| crystal | space group | theory | remark | result |
|---|---|---|---|---|
| CaTeO3 | P21 | r2SCAN shifted to the HSE06 gap | - | principal refractive index at 589 nm (axis close to the bc-plane normal) 1.84; refractive index at 8° from [001] at a wavelength of 589 nm 1.90; refractive index n along [010] at λ = 589 nm 1.93 |
| Al3 Zn4 | C2/m, monoclinic | r²SCAN | - | R(450 nm) 85 %; R(550 nm) 84 %; R(633 nm) 84 %; R(650 nm) 83 % |
| Ge4 Mo1 Ti1 | C2/m, monoclinic | r²SCAN | - | (ρλ)_max (worst transport axis) 24.0 ×10⁻¹⁶ Ω m² |
| Mo1 Nb6 Ru1 | I4/mmm, tetragonal | r²SCAN | metallic, and in good metals electrons carry most of the heat | B/G 2.56; speed of longitudinal sound waves 5.84 km/s; shear-wave speed cs 2.96 km/s; Debye sound velocity vD 3.32 km/s; ΘD 383 K; κph,min 0.99 W m⁻¹ K⁻¹ |